Calculated properties

NbMn2Ni (space group R-3m) / PBE / unit-cell parameter a: 5.287 angstrom / unit-cell edge length c: 19.50 angstrom
GeSi3Sn2 (space group No. 44), +2% uniaxial strain along [010] / PBEsol / unit-cell parameter a: 4.114 angstrom / b: 4.217 angstrom / unit-cell edge length c: 17.41 angstrom / mass density: 4.336 g/cm³ / mean nearest-neighbour (NN) spacing: 2.505 angstrom / shortest Si nearest-neighbour distance: 2.416 angstrom